Calculated properties

Formula; Symmetry; Method; Lowest optical phonon frequency at Γ (imaginary shown as negative) [cm-1]
ZnIn2Se4; No. 111; PET-OMat-S (machine-learned potential); 56.02
Mo6Al2C; No. 139; SevenNet-0 (machine-learned potential); -62.80
C20H8Cl4N2; No. 14; CHGNet 0.3.0+D3(BJ) (machine-learned potential); 12.95
Sc2Ti2WAl3; No. 119; PET-OMat-S (machine-learned potential); 102.8